Simulation summary

rev-vdW-DF2 run on SiHMe3 adsorbed on bare NiAl(110), coverage 1.08 per nm², intact finished: shortest H(adsorbate)-Ni(surface) bond length = 1.71 Å
rev-vdW-DF2 run on H2 adsorbed on Ni(111) finished: shortest adsorbate-to-substrate H–Ni bond distance = 1.60 Å, H-H bond length of the adsorbed species = 0.88 Å